Calculated properties

amorphous Si37.7O36.1N26.2 was studied in r²SCAN+rVV10 (remark: a learned potential made the glass; the cells have voids; this method failed its lab check; its conductivities tend to be low), where its κAF at 600 K equals 1.29 W/mK. amorphous antimony-selenium-sulfur (40 at.% Sb, 28 at.% Se and 32 at.% S) was studied in r²SCAN+rVV10 (remark: a learned potential made the glass; this method failed its lab check; its conductivities tend to be low), where its κAF at 600 K equals 0.184 W/mK. amorphous Si55Al36Zr9 oxide was studied in r²SCAN+rVV10 (remark: a learned potential made the glass; this method failed its lab check; its conductivities tend to be low), where its κAF at 600 K equals 1.06 W/mK. Within r²SCAN+rVV10, amorphous Zr92Hf8 oxide (remark: a learned potential made the glass; this method failed its lab check; its conductivities tend to be low) is found to have a κAF at 600 K of 1.21 W/mK. amorphous germanium-silicon-tellurium (18 at.% Ge, 12 at.% Si and 70 at.% Te) was studied in r²SCAN+rVV10 (remark: a learned potential made the glass; this method failed its lab check; its conductivities tend to be low), where its κAF at 100 K equals 0.115 W/mK, its κAF at 150 K equals 0.119 W/mK, its κAF at 200 K equals 0.120 W/mK, its κAF at 250 K equals 0.121 W/mK, its κAF at 400 K equals 0.122 W/mK and its κAF at 500 K equals 0.122 W/mK. Within r²SCAN+rVV10, amorphous germanium-antimony-tellurium (17 at.% Ge, 8 at.% Sb and 75 at.% Te) (remark: a learned potential made the glass; this method failed its lab check; its conductivities tend to be low) is found to have a κAF at 100 K of 0.132 W/mK, a κAF at 150 K of 0.136 W/mK, a κAF at 200 K of 0.138 W/mK, a κAF at 250 K of 0.139 W/mK, a κAF at 400 K of 0.139 W/mK and a κAF at 500 K of 0.140 W/mK. Within r²SCAN+rVV10, amorphous Zn-Si-W-O (cation ratio Zn:Si:W = 58:30:12) (remark: a learned potential made the glass; this method failed its lab check; its conductivities tend to be low) is found to have a κAF at 100 K of 0.361 W/mK, a κAF at 150 K of 0.459 W/mK, a κAF at 200 K of 0.521 W/mK, a κAF at 250 K of 0.563 W/mK, a κAF at 400 K of 0.636 W/mK and a κAF at 500 K of 0.662 W/mK. Within r²SCAN+rVV10, amorphous IGTO (In:Sn:Ga = 41:36:23) (remark: a learned potential made the glass; this method failed its lab check; its conductivities tend to be low) is found to have a κAF at 600 K of 0.893 W/mK.